Q: What does rev-vdW-DF2 give for the band of the Si-O stretch of OH bonded to Hf and Si (one mode per cell) at the reacting site after the step Hf-O-H* + SiMe3(NMe2) → Hf-O-SiMe3* + HNMe2 (earlier: HfCl4 binds at O-H and loses Cl as HCl, then H2O replaces the grafted group's Cl with OH, releasing HCl (three times)) on α-cristobalite SiO2(101) with 4.9 single silanols per nm² (1.6 nm² cell) (remark: another conformer than in r2SCAN+rVV10; the product may have lower forms)?
A: The average length of the stretching bonds is 1.677 angstrom.